Calculated properties

- wurtzite aluminum nitride, arsenic substituting for nitrogen (As_N): HSE06 shortest As–N bond length, q = +6 1.86 Å, arsenic displacement from the lattice site in the +6 charge state 1.45 Å, shortest As–N bond length, q = +3 1.96 Å, arsenic displacement from the lattice site in the +3 charge state 0.53 Å, shortest As–Al bond length, q = +2 2.30 Å, arsenic displacement from the lattice site in the +2 charge state 0.18 Å